Q: What does PBEsol give for the (110) surface of B2 ScRu (Pm-3m) (13.4 Å film)?
A: The E_surf is 2.03 J/m^2.

Q: What does PBE give for the (112̄0) surface plane of wurtzite InAs (P6₃mc, #186) (12.9 Å film) (remark: doubtful: it includes the strain energy of another functional's geometry)?
A: The E_surf is 0.40 J/m^2.
As measured, InAs (F-43m) has a surface energy of 0.43 J/m² (single crystal, (110) face, indentation).

Q: What does PBE give for the (100) surface plane of LaSbO₄ (Pbcn, #60) (8.1 Å film) (remark: doubtful: it includes the strain energy of another functional's geometry)?
A: The E_surf is 1.12 J/m^2.

Task: estimate the PBE+D3(BJ) result for the (110) surface plane of chalcopyrite-type ZnGeP₂ (3.9 Å film) (remark: doubtful: it includes the strain energy of another functional's geometry).
Answer: E_surf 0.82 J/m^2

Task: estimate the PET-OMat-S (machine-learned potential) result for the (11-20) surface of MnFe3 (R-3m) (7.2 Å film).
Answer: E_surf 2.59 J/m^2

Q: What does LDA give for the (001) surface of α-cristobalite SiO2 (P43212) (12.0 Å film)?
A: The E_surf is 2.29 J/m^2.
Experiment gives SiO2 (phase not stated) a mean surface energy of 0.3 J/m².

Task: estimate the MACE-MPA-0 (machine-learned potential) result for the (100) surface plane of NiRuSi₂ (P2₁, #4) (9.1 Å film).
Answer: E_surf 2.10 J/m^2

Task: estimate the PBE result for the (100) surface plane of BaCO₃ (C2/m, #12) (6.7 Å film) (remark: doubtful: it includes the strain energy of another functional's geometry).
Answer: E_surf 0.31 J/m^2